With r2SCAN, we obtain for Al3 Gd2 Pd1 (space group No. 11) (remark: the magnetic order is undecided) a largest site-resolved magnetic moment of 7.28 Bohr magnetons, a magnetization of 0.00 T, a magnitude of the spin polarization at the Fermi level of 0.00 % and an energy of the lowest non-ferromagnetic order relative to the ferromagnetic state of -2 meV per magnetic atom.
Calculations on C1 Cr2 Rh4 (space group No. 164) with r2SCAN yield a largest site-resolved magnetic moment of 0.94 Bohr magnetons, a magnetization of 0.00 T, a magnitude of the spin polarization at the Fermi level of 0.00 % and an energy of the lowest non-ferromagnetic order relative to the ferromagnetic state of -29 meV per magnetic atom.
With r2SCAN, we obtain for Fe3 Ge1 Ta2 (space group No. 194) a largest site-resolved magnetic moment of 2.27 Bohr magnetons, a magnetization of 0.00 T, a magnitude of the spin polarization at the Fermi level of 0.00 % and an energy of the lowest non-ferromagnetic order relative to the ferromagnetic state of -17 meV per magnetic atom.
Calculations on Ca3Ni3(AsO4)4 (space group P21/c) with r2SCAN+U yield a largest site-resolved magnetic moment of 1.69 Bohr magnetons, a magnetization of 0.00 T and an energy of the lowest non-ferromagnetic order relative to the ferromagnetic state of -3 meV per magnetic atom.
Calculations on F48 Mo7 Nb1 (space group No. 71) with HSE06+D3 (remark: the magnetic order is undecided) yield a largest site-resolved magnetic moment of 0.26 Bohr magnetons and a magnetization of 0.01 T.
With HSE06, we obtain for orthorhombic PrVO3 (remark: 4f moments left out) a largest site-resolved magnetic moment of 1.49 Bohr magnetons, a magnetization of 0.00 T and an energy of the lowest non-ferromagnetic order relative to the ferromagnetic state of -23 meV per magnetic atom.
Calculations on Co1 Ti2 V2 (space group No. 139) with r2SCAN+rVV10 yield a largest site-resolved magnetic moment of 1.17 Bohr magnetons, a magnetization of 0.00 T, a magnitude of the spin polarization at the Fermi level of 0.00 % and an energy of the lowest non-ferromagnetic order relative to the ferromagnetic state of -4 meV per magnetic atom.
With r2SCAN, we obtain for CoRu6Ga (space group P4/mmm) a largest site-resolved magnetic moment of 1.81 Bohr magnetons, a magnetization of 0.00 T, a magnitude of the spin polarization at the Fermi level of 0.00 % and an energy of the lowest non-ferromagnetic order relative to the ferromagnetic state of -17 meV per magnetic atom.